Computed values

Task: estimate the harmonic transition-state theory on rev-vdW-DF2 result for the Rh(111)-mediated conversion of Rh(cyclo[C(CHCH3)CHCHCHCH])(1,3-CHD)* to Rh(1,3-CHD)* and cyclo[C(CHCH3)CHCHCHCH]* (chd: 1,3-cyclohexadiene) (remark: this method missed its lab check on barriers; an adsorbate's ring lies on the surface, and has nearly left its metal).
Answer: log10 of the forward rate constant in s⁻¹ (200 °C) 6.9, log10 of the forward rate constant in s⁻¹ (300 °C) 8.1 and log10 of the forward rate constant in s⁻¹ (400 °C) 8.9

Task: estimate the harmonic transition-state theory on optB88-vdW//rev-vdW-DF2 result for adsorbed SiBrCH3 splitting into adsorbed CH3 and SiBr on the C54-TiSi2(131) slab (Si/Ti-terminated, axes a < b < c) (remark: the same calculation in rev-vdW-DF2 missed its lab check on barriers; the saddle has no imaginary mode on a rigid slab; the barrier may be too low, as DFT didn't follow the whole path).
Answer: log10 of the forward rate constant in s⁻¹ (200 °C) -0.4, log10 of the forward rate constant in s⁻¹ (300 °C) 1.9, log10 of the forward rate constant in s⁻¹ (400 °C) 3.5 and log10 of the backward rate constant in s⁻¹ (300 °C, per site at unit coverages) 6.5

Q: What does harmonic transition-state theory on rev-vdW-DF2 give for the splitting of surface-bound HI into hydrogen and iodine adatoms on the (110) face of molybdenum already carrying 2.7 CH2CHCH2 per square nanometer (1.12 nm² cell) (remark: this method missed its lab check on clean surfaces' barriers)?
A: The log10 of the forward rate constant in s⁻¹ (200 °C) is 9.9, the log10 of the forward rate constant in s⁻¹ (300 °C) is 10.4, the log10 of the forward rate constant in s⁻¹ (400 °C) is 10.8 and the log10 of the backward rate constant in s⁻¹ (300 °C, per site at unit coverages) is -10.2.

Task: estimate the harmonic transition-state theory on RPBE//rev-vdW-DF2 result for the reaction AlH(Me-amd)* → Al(Me-amd)* + H* on Al/Ru-terminated RuAl(110) (Me-amd: N,N'-dimethylacetamidinate).
Answer: log10 of the forward rate constant in s⁻¹ (200 °C) 11.7, log10 of the forward rate constant in s⁻¹ (300 °C) 12.0 and log10 of the forward rate constant in s⁻¹ (400 °C) 12.2

Q: What does harmonic transition-state theory on optB88-vdW//rev-vdW-DF2 give for the reaction H2O* → OH* + H* on Ru(0001) precovered with 2.0 CH2CHCHCH2 per nm² (1.02 nm² cell) (remark: the same calculation in rev-vdW-DF2 missed its lab check on clean surfaces' barriers)?
A: The log10 of the forward rate constant in s⁻¹ (200 °C) is 7.4, the log10 of the forward rate constant in s⁻¹ (300 °C) is 8.2, the log10 of the forward rate constant in s⁻¹ (400 °C) is 8.9 and the log10 of the backward rate constant in s⁻¹ (300 °C, per site at unit coverages) is 3.3.

Q: What does harmonic transition-state theory on r2SCAN+rVV10//rev-vdW-DF2 give for the reaction Ni(Me-amd)2* → Ni(CH3NC(CH3)NCH2)(Me-amd)* + H* on Ni/Si-terminated NiSi(111) precovered with 2.6 Si per nm² (1.54 nm² cell, Me-amd: N,N'-dimethylacetamidinate) (remark: the same calculation in rev-vdW-DF2 missed its lab check on clean surfaces' barriers; the surface itself rearranges; the saddle has no imaginary mode on a rigid slab; DFT didn't follow the whole path; may be too fast, as any rise to the separated fragments isn't counted)?
A: The log10 of the forward rate constant in s⁻¹ (200 °C) is -11.3, the log10 of the forward rate constant in s⁻¹ (300 °C) is -7.0 and the log10 of the forward rate constant in s⁻¹ (400 °C) is -4.0.

Q: What does harmonic transition-state theory on optB88-vdW//rev-vdW-DF2 give for the transfer of one chlorine atom from Al(CH3)2Cl* to the surface, leaving Al(CH3)2*, on CoAl(110) (Al/Co-terminated, 3.3 preadsorbed PF3/nm²) (0.91 nm² cell) (remark: the same calculation in rev-vdW-DF2 missed its lab check on clean surfaces' barriers; an adsorbate has partly split; the saddle is mainly another motion than the bond's breaking; may be too fast, as any rise to the separated fragments isn't counted)?
A: The log10 of the forward rate constant in s⁻¹ (200 °C) is 11.2, the log10 of the forward rate constant in s⁻¹ (300 °C) is 11.4 and the log10 of the forward rate constant in s⁻¹ (400 °C) is 11.5.

Task: estimate the harmonic transition-state theory on rev-vdW-DF2 result for the reaction Ir(hfac)(CO)2* → Ir(hfac)(CO)* + CO* on Ir(211) precovered with 7.7 NH per nm² (1.82 nm² cell, hfac: hexafluoroacetylacetonate) (remark: this method missed its lab check on clean surfaces' barriers; an adsorbed state may be short-lived; it may split as it lands; may be too fast, as any rise to the separated fragments isn't counted).
Answer: log10 of the forward rate constant in s⁻¹ (200 °C) 13.0, log10 of the forward rate constant in s⁻¹ (300 °C) 13.1 and log10 of the forward rate constant in s⁻¹ (400 °C) 13.1